a-InGaZnO₄ at a low density of 5.24 g/cm³, O atom (bonded to 2 In and 2 Zn; 3.42 Å from the defect) at an O vacancy holding two H (charge +2; as one H on metal and a hydroxyl; the missing O was bonded to 1 In, 1 Ga and 1 Zn; nearest metals Ga at 1.6 Å, Zn at 2.0 Å, Zn at 3.0 Å, In at 3.0 Å and In at 3.6 Å) | HSE06 on r²SCAN geometries (remark: such values missed their lab check; a learned potential made the glass) | ¹⁷O NMR quadrupolar coupling parameter C_Q: -1.76 MHz